First-principles data

| formula | space group | case | theory | remark | result |
|---|---|---|---|---|---|
| monoclinic F6 K2 O4 S1 Sb2 | P2₁/c | - | r2SCAN meta-GGA | - | ⟨V_Bader⟩(K) 19.7 Å3; ⟨V_Bader⟩(Sb) 18.7 Å3; ⟨V_Bader⟩(S) 3.5 Å3; ⟨V_Bader⟩(O) 16.1 Å3; ⟨V_Bader⟩(F) 16.2 Å3 |
| Cs2HgBr | Cmcm | - | r2SCAN+rVV10 | - | average volume per atom 48.1 Å³/atom |
| rhombohedral Po2 Ra1 Sr1 | R3̄m | - | r2SCAN shifted to the HSE06 gap + spin-orbit coupling | - | n(E ⊥ c) at 589 nm 3.07; RI at 589 nm (along c) 3.10 |
| tetragonal Au1 Br7 K2 | I4/mmm | - | r2SCAN+rVV10 | - | formation energy from the elements -0.84 eV atom⁻¹ |
| monoclinic Ir1 Rh5 V6 | C2/m | iridium-193 Mössbauer spectra | r2SCAN meta-GGA | - | isomer shift at Ir nuclei with respect to a metallic Ir absorber 1.67 mm/s |
| tetragonal O10 Sr4 Tc3 | I4/mmm | - | r2SCAN meta-GGA | - | electron effective mass 1.80 m_0 |
| tetragonal Au3 Ba2 Ga1 Sb4 | P4̄m2 | - | r2SCAN+rVV10 | - | volume-normalised absorption cross-section of a small spherical particle in water over 400–700 nm 16 μm²/μm³; volume-normalised absorption cross-section of a small spherical particle in water over 700–1350 nm 5.7 μm²/μm³ |
| Ba3YbTa2O9 | P-3m1 | - | r2SCAN meta-GGA | - | interband part of Im ε(ω) at a photon energy of 0.5 eV 8.7; interband part of Im ε(ω) at a photon energy of 0.75 eV 4.5; interband part of Im ε(ω) at a photon energy of 1 eV 3.2; interband part of Im ε(ω) at a photon energy of 1.25 eV 1.8; interband part of Im ε(ω) at a photon energy of 1.5 eV 1.2; interband part of Im ε(ω) at a photon energy of 2 eV 2.0 |
| rhombohedral I6 K1 Sb1 Tl2 | R3 | - | r2SCAN+rVV10 | - | E_hull 61 meV/atom; E_coh 2.44 eV atom⁻¹; ρ_calc 4.94 g/cm3; ΔHf (incl. SOC) -0.681 eV atom⁻¹ |
| FeRh6Ga5 | Cmmm | - | r2SCAN meta-GGA | - | average volume per atom 13.5 Å³/atom |
| perovskite LaErO₃ | - | - | r2SCAN meta-GGA | 4f levels left out | dE_g/dP 10.2 meV/GPa; calculated ∂Eg/∂(ln V) -1.56 eV; calculated rate of change of the minimum vertical gap with the natural logarithm of volume -1.73 eV; bulk modulus 153 GPa |
| orthorhombic Co1 Nb1 Ru2 | Amm2 | - | r2SCAN meta-GGA | - | ⟨q_Bader⟩(Nb) 1.26 e; ⟨q_Bader⟩(Co) -0.17 e; ⟨q_Bader⟩(Ru) -0.54 e |